hafnium tin oxide HfSn3O8 [Pmmm, #47], +0.75% shear deformation between [100] and [001] | PBE | computed band gap 1.34 eV